First-principles data

When a film of La5Si3 on Si(100), with segregated Sn is calculated with r2SCAN meta-GGA, the interface energy is -0.03 J/m².